First-principles data

Q: What does r2SCAN give for intermetallic Sc6Zn5 in Immm, no. 71?
A: The dNN(Sc–Zn) is 2.82 angstrom.